Calculated properties

La2Ni7As4 (space group Pmn21); DFT-PBE; cell volume per atom 15.6 Å3/atom